Computed values

According to r2SCAN+rVV10//rev-vdW-DF2, the reaction SiF4* → SiF3* + F* on Mo(321) precovered with 16.2 Si per nm² (1.11 nm² cell) (remark: the same calculation in rev-vdW-DF2 missed its lab check on clean surfaces' barriers; the clean surface's value is doubtful; it binds differently on the clean surface) has a coverage-induced shift of the transition-state energy from its clean-surface value, both relative to the gas phase of 1.22 eV.

According to optB88-vdW//rev-vdW-DF2, the reaction Ru(EtCp)(dmpd)* → Ru(dmpd)* + (EtCp)* on Ru(0001) precovered with 10.1 H per nm² (1.59 nm² cell, dmpd: 2,4-dimethylpentadienyl) (remark: the same calculation in rev-vdW-DF2 missed its lab check on clean surfaces' barriers; the layer rearranges into a higher form than its reference, and a lower one may exist; the search may have missed a lower arrangement of the layer; DFT didn't follow the whole path; the saddle is mainly another motion than the bond's breaking; the clean surface's value is doubtful) has a coverage-induced shift of the transition-state energy from its clean-surface value, both relative to the gas phase of 0.80 eV.

According to rev-vdW-DF2, the reaction Rh(CH3C(O)CHC(CH2)O)(acac)* → Rh(acac)* + CH3C(O)CHC(CH2)O* on Rh(111) precovered with 2.5 I per nm² (1.57 nm² cell, acac: acetylacetonate) (remark: this method missed its lab check on clean surfaces' barriers; DFT didn't follow the whole path; the clean surface's cell may differ in width; the clean surface's value is doubtful) has a coverage-induced shift of the transition-state energy from its clean-surface value, both relative to the gas phase of 0.38 eV.